Calculated properties

diamond cubic Si in Fd-3m, interstitial As, in its lowest form at each charge by DD-r²SCAN → E(0/−) - E_VBM 0.73 eV, d(E_T − E_V)/dp, 0/-1 level -9 meV/GPa, d[E_C − ε(0/-1)]/dP -8 meV/GPa